First-principles data

MgGaCuPt in F4̄3m, no. 216 by mBEEF → volume 14.2 A^3/atom
NiPd₂Fe₄Mn in P4/mmm, no. 123, +2.4% [100] uniaxial strain by r2SCAN → volume 13.1 A^3/atom
MnLa₂BaS₅ in I4/mcm, no. 140, FM spin arrangement by PBE0 → calculated E_g 2.64 eV
BiInNa₂Br₆ in R3, no. 146 by PBEsol → calculated smallest direct gap 2.017 eV
Hf6TiMnPd4 in I4mm, +4.5% shear strain between [110] and [001] by PBEsol (remark: not the ground state) → magnetic moment 0.21 Bohr magnetons per atom
GaAu₂RhSc₄ in R3̄m, no. 166 by MACE-MPA-0 (machine-learned potential) → ΔE_f -0.79 eV atom⁻¹
FeHf₃ in Cmcm, no. 63 by MS0 → electronic DOS in a window of about ±0.2 eV centered on the Fermi energy 1.136 states/eV per atom
Zr₂Y₂Se₇ in C2/m, no. 12 by r2SCAN → ΔE_f -1.68 eV atom⁻¹
MnCuRbTe₂ in I4̄m2, no. 119 by TPSS → magnetic moment 1.00 Bohr magnetons per atom
Fe₃Mo₅ in Cmmm, no. 65 by LDA → magnetic moment 0.66 Bohr magnetons per atom
yttrium oxytelluride in I4/mmm, no. 139, +1% biaxial strain parallel to (110) by PET-OMat-S (machine-learned potential) → volume 19.6 A^3/atom
GaIn₂As₃ in C2/m, no. 12, at 2 GPa by PBEsol → largest In–ligand distance in the first coordination shell 3.225 Å, ΔV/V_0 -3.146 %
IrV₃N in Pm3̄m, no. 221 by r2SCAN → electronic DOS in a window of about ±0.2 eV centered on the Fermi energy 0.754 states/eV per atom
Ag₄Mg₂Sr in I4/mmm, no. 139, +3% uniaxial deformation along [110], cell otherwise fixed by PET-OMat-S (machine-learned potential) → energy difference ΔE with respect to the unstrained lattice 5.144 meV per atom, σ_uniaxial (tensile > 0) 2.422 GPa
Al₄Ga₂P₅As in P3m1, no. 156, -3% biaxial strain parallel to (0001) by DD-RSH-CAM → calculated E_g 1.68 eV
Ga₄Cu₈Mn₂TiHf in I4/mmm, no. 139 by r2SCAN → electronic DOS in a window of about ±0.4 eV centered on the Fermi energy 0.313 states/eV per atom, spin polarization P close to the Fermi level 11.20 %, maximum local spin moment 3.942 μB
tin(IV) sulfide in R3̄m, no. 166, +1.5% biaxial strain parallel to (101̄0) by r2SCAN+D3(BJ) (remark: doubtful) → orientationally averaged effective hole mass (harmonic average) 1.425 m₀
Hf4Co3Au in Pm by BEEF-vdW → calculated E_g 0.00 eV
C₄H₁₀N₄O₂ in P2₁/c, no. 14, strained +1.8% in shear between [010] and [001] by r2SCAN+D3(BJ) (remark: doubtful) → orientationally averaged effective hole mass (harmonic average) 5.202 m₀
PtLa₄PS₂ in P2/m, no. 10 by PET-OMat-S (machine-learned potential) (remark: without LO-TO splitting) → highest Γ-point phonon frequency 261 1/cm
TaMn2Ga in P4/mmm, +2.4% biaxial strain in the (001) plane by LDA → magnetic moment 0.45 Bohr magnetons per atom
stannite Cu2ZnSiTe4 in I-42m, +3% biaxial strain in the (110) plane by HSE06 → lattice parameter along the a axis 6.034 Å, lattice parameter c 12.34 Å, mass density 5.412 g/cm^3, average distance from each atom to its closest neighbor 2.593 Å, shortest bond length from Te to its first coordination sphere 2.557 Å, largest Te–ligand distance in the first coordination shell 2.759 Å; vs observed: unstrained Cu2ZnSiTe4 (stannite, I-42m): density = 5.77 g/cm³ (300 K, X-ray); unstrained Cu2ZnSiTe4 (tetragonal, I-42m): a = 5.98, c = 11.78 Å
Sn₂PbSr₃O₉ in P3̄m1, no. 164 by PBEsol → 50th-percentile optical transition energy 7.085 eV
Ni₄Pt₃ in R3, no. 146 by HSE06 → magnetic moment 0.70 Bohr magnetons per atom